At the r2SCAN+rVV10 level, the band of the symmetric C-H stretch of CH3 bonded to N (4 modes per cell) at the reacting site after the step O-Mo(NMe2)3* → O-MoH(NMe2)2* + MeN=CH2 (earlier: Mo(NMe2)4 binds at O-H and loses NMe2 as HNMe2) on (101) surface of α-cristobalite SiO2 with 4.9 Q³ silanols/nm² (in-plane cell area of 1.6 nm²) (remark: the product may have lower forms) shows a ⟨d⟩ of the stretching bonds of 1.097 Å and an axial component of the bond's Cartesian interatomic force constant of 28.7 eV/Å².